[DFT (PBEsol)] MgGa2GeN4 (space group I-42m), uniaxial strain ∥ [001]: -1%: E_strained − E_unstrained = 0.451 meV per atom, stress along the uniaxial loading direction (positive for tension) = -1.172 GPa
[BLYP] Ir2AuZn4 (space group Cmmm): density of states N(E) averaged over approximately EF ± 0.2 eV = 0.261 states/eV per atom
[r2SCAN meta-GGA] LiTlC (space group F-43m): ρ_calc = 8.666 g/cm^3, mean nearest-neighbor separation = 2.404 angstrom, a = 5.552 angstrom, mean distance between the thallium site and the 4 closest atoms = 2.404 angstrom
[mBJ] PbSn3Te4 (space group Cmmm): calculated direct band gap = 0.331 eV